Computed values

ordered Sn$_{0.75}$Ge$_{0.25}$O$_2$ (Pmmm), ε$_{biax}$ = -1.5% in the (001) plane by DFT-LDA → mean electron mass 0.18 electron masses
RhTe2 (Pnnm), +1% uniaxial strain along [010] by PET-OMat-S (machine-learned potential) → energy relative to the unstrained cell 0.750 meV/atom, uniaxial stress, positive in tension 1.026 GPa